Simulation summary

BaMg4N4Sr (P-3m1, trigonal) / HSE06 / computed energy gap 1.96 eV
CoMn3Ti2V2 (R-3m, rhombohedral) / r²SCAN / net magnetization 0.42 μB per atom
Cd5S4Se8Zn7 (P1, triclinic) / r²SCAN / bulk modulus B 62 GPa
CuKS4TiZn (Ama2, orthorhombic) / r²SCAN / elastic shear modulus 11 GPa / E-modulus 28 GPa
Bi10Cu12GdS36ScSr12 (Pm, monoclinic) / r²SCAN / ρ_calc 5.38 g/cm^3 / formation energy ΔE_cp relative to the most competing phases 14 meV per atom / atomization energy per atom 4.05 eV atom⁻¹
Fe2Ru8Si3Sn2Ti5(11-20) surface (R-3m, rhombohedral) / r2SCAN+rVV10 / WF 4.50 eV
Au12Ba2Ge7 (P-3, trigonal) / r²SCAN / elastic shear modulus 18 GPa / E-modulus 51 GPa
O12P2SiSn3 (P1, triclinic) / r²SCAN / computed energy gap 4.26 eV